Simulation summary

formula	symmetry	case	method	remark	result
amorphous Y2Si2O7	-	reaction Si-O + HF → Si-F + H-O of one molecule with one Si-O bond, lowest found in a search over such bonds	rev-vdW-DF2 on r²SCAN+rVV10 geometries	the same calculation in r2SCAN+rVV10 missed its lab check on reaction energies; a learned potential made the glass; the search is unsure in glasses with a metal	reaction energy ΔE referenced to the isolated molecule and the bare glass, negative if favorable -1.20 eV
β-Ga₂O₃	-	complex formed by a fluorine-on-oxygen substitution and a beryllium-on-gallium substitution, charge +1, spin 1/2, on the Ga site with 4 O at a mean 1.84 Å and the O site with 3 Ga at a mean 1.91 Å, about C1 symmetry, nucleus: Ga with 6 O at 1.91 to 2.13 Å, 2.13 Å from the atom with the most spin	PBEsol on HSE06 geometries	the isotropic part lacks core polarization	A_iso(⁶⁹Ga) -34.0 MHz; b(⁶⁹Ga) (axial hf term, A∥ = a + 2b) -0.49 MHz
amorphous phase of In-Ga-Zn-O with 2:1:3 cation stoichiometry	-	O atom (bonded to 1 In and 3 Zn; 2.72 Å from the defect) at interstitial H (charge -1; as H on metal; nearest metals Zn at 1.5 Å, Zn at 1.8 Å, Zn at 1.9 Å, Zn at 2.9 Å and Zn at 3.4 Å)	HSE06 on r²SCAN geometries	such values missed their lab check; a learned potential made the glass; usually not the lowest form at this charge; includes a lasting rearrangement of the glass; the sign means little, as η is near 1	oxygen-17 quadrupolar coupling C_Q -2.11 MHz
SiO2 on the polar faces of 4H-SiC	-	Si vacancy with added 2 H (charge -2; 3.4 Å into the 4H-SiC from the interface at the Si face (0001) of 4H-SiC; nearest its centre are H at 0.8 Å, H at 0.8 Å and C at 1.9 Å) in a stack	PBEsol on HSE06 geometries	atoms' shifts narrowly missed their lab check; one small model of the interface	defect-induced Si 2p core-level binding energy shift (initial-state approximation, single atom at 3.1 Å from the defect centre, 3rd highest in value of 3 groups there) -1.30 eV; defect-induced ΔE_B(Si 2p) (initial state, one atom 3.1 Å from the defect center, 2nd highest of 3 distinct values there) -1.19 eV; initial-state Si 2p binding-energy shift caused by the defect (mean over 2 atoms 3.1 Å from the defect's centre, the highest in value of 3 sorts there) -0.83 eV; average initial-state Si 2p BE shift due to the defect for 2 atoms 3.2 Å from its center -1.17 eV; defect-induced initial-state Si 2p core-level shift for one atom 3.3 Å from the defect center -1.35 eV; average initial-state C 1s BE shift due to the defect for 3 atoms 3.7 Å from its center -0.76 eV
porous organosilicate glass (SiCOH) with two methyl groups to three Si (modelled as Si27C18O45H54)	-	reaction Si-CH3 + CH3OH → Si-OCH3 + CH4 of one molecule with one Si-CH3 bond, mean over 3 typical bonds	r²SCAN+rVV10	this method missed its lab check on reaction energies; the glass is a bond-switching model	final-state energy relative to the free reactant molecule and pristine glass (by-product in the gas phase, negative if exoergic) -1.23 eV
second intermediate of W-O bond breaking in the aqueous etching of WO₃ by H₂SO₄ (modeled with the WO₂(OH)-OWO₂OH cluster)	-	3 further explicit waters, etchant at 1 mol/L, its parts already together, a path on which the metal first binds the new group; at this point: with the bond whole and a new group other than water on the metal	ωB97M-V/SMD//B3LYP-D4	-	Wiberg index of the scissile W–O bond to the leaving group 0.80
amorphous-phase As₂Se₃	-	one NH3 molecule, solute at rest in its lowest-energy site in one amorphous cell, centred 2.56 Å from the nearest atom of the solute-free host, minimum solute–host separation r(N–As) = 2.50 Å	r²SCAN+rVV10	a learned potential made the glass	atoms-in-molecules (AIM) net molecular charge 0.08 e; maximum intramolecular bond length d_max 1.023 Å; largest single-atom displacement of the glass network 0.42 Å; deformation energy of the glass 0.15 eV
gas-phase ion-pair formation e⁻ + TaCl4(Me-amd) → TaCl3(Me-amd)⁺ + Cl⁻ + e⁻	-	Me-amd: N,N'-dimethylacetamidinato	PBE0-D3(BJ)//ωB97X-D3(BJ)	not checked against measurements	thermochemical onset at 0 K 6.27 eV
α-Al2O3	R-3c	C on Al's site next to Y on Al's site, charge +2, spin 1/2, about C1 symmetry, nucleus: O with 3 Al at 1.82 to 2.01 Å, with the most spin	HSE06	-	¹⁷O HFC principal value A_ii (lowest in magnitude) 61.8 MHz; oxygen-17 hyperfine interaction tensor eigenvalue with the middle absolute value 62.0 MHz; oxygen-17 hyperfine interaction tensor eigenvalue farthest from zero -257 MHz; A_iso^core(¹⁷O) 89.4 MHz
gas-phase ligand exchange between GaF₃ and SiH₂I₂ to form GaF₂I and SiH₂FI	-	-	transition-state theory with Eckart tunneling on PBE0-D3(BJ)//ωB97X-D3(BJ)	not checked against measurements; overstated, as the saddle lies below the reactants	log10(k_∞/cm³ molecule⁻¹ s⁻¹) at 100 °C -9.7; log10(k_∞/cm³ molecule⁻¹ s⁻¹) at 200 °C -10.2; log10(k_∞/cm³ molecule⁻¹ s⁻¹) at 300 °C -10.9; log10(k_∞/cm³ molecule⁻¹ s⁻¹) at 400 °C -11.4
hexagonal MoC	P-6m2	iron diffusion by exchange with a vacancy, replacing carbon, with a carbon-site vacancy as its partner	optB86b-vdW on r²SCAN geometries	not checked against measurements; a lower path may be missing; activation energies built on it missed their lab check	barrier to migration parallel to the (001) plane 2.57 eV; upper bound on the 3D migration barrier 4.43 eV; energy of the highest solute–vacancy exchange transition state above the lowest-energy solute–vacancy pair 2.49 eV
pristine cobalt (0001) substrate	-	surface Co atom (bonded to 9 Co, and to Al of the adsorbate; level with the adsorbate-free surface's top heavy atom; one of 3 alike) beside reacted AlMeCl2 (split into CH3Al (on Co) and 2 × Cl (on Co)), coverage 1.19 × 10¹⁴ cm⁻²	r²SCAN ΔSCF on r²SCAN+rVV10 geometries	its lab check passed, but had no case like this; its calibration, in a metal, may not carry over; other products may be lower; about the mean of a spin-split line	Co 2p3/2 core-level binding energy (CLBE, Fermi-level reference, aligned to one measured peak) 778.38 eV
MgZnO2 (Pmc21) with Sb on 6.25% of the Zn sites (1.3×10²¹ cm⁻³)	-	ordered alloy, periodic array of neutral dopants, at the undoped r2SCAN lattice, site symmetry m, no spin-orbit coupling	LAK on r²SCAN geometries	not checked against measurements; another form is close in energy, and other methods may prefer it; one dopant per cell can't show mixed charge states	n/N_D 1
clean Ge(001)-2×1	-	reaction GeH3SiH3(g) → GeH2SiH3* + H* (dissociative adsorption) at neighbouring atoms of two dimers in one row (bare Ge and bare Ge), 2.56 nm² cell	rev-vdW-DF2//r²SCAN+rVV10	r2SCAN+rVV10 missed its lab check on barriers	E_a from the adsorbed state 0.57 eV; ΔE‡ measured from the infinitely separated reactants 0.05 eV; energy barrier of the reverse step 1.32 eV; overall activation energy, largest rise from any state to a later one 0.57 eV
monoclinic HfO₂(-111) hydroxylated to 2.3 terminal OH/nm² and 2.3 bridging OH/nm²	-	reaction O-H* + SiH4 → O-SiH3* + H2 (first ligand exchange), cell area 1.31 nm²	transition-state theory on r²SCAN+rVV10	this method missed its lab check on barriers; the saddle may be that of another motion	log10 of the rate constant (s⁻¹) for reaction from the adsorbed state at 300 °C 8.7; log10 of the rate constant (s⁻¹) for reaction from the adsorbed state at 400 °C 9.3
InP	F-43m	P vacancy at the In core of the Lomer edge dislocation, Burgers vector 1/2⟨110⟩, line along ⟨110⟩, glide plane (001), core structure: 5/7 ring, one defect per 16.7 Å of line	HSE06 on r²SCAN geometries	the same calculation in r2SCAN missed its lab check in Si; includes the potential of a charged line, which depends on the cell; the crystal between the cell's cores is strongly sheared	E_b to the dislocation (q = +1, E_b > 0 attractive) 2.05 eV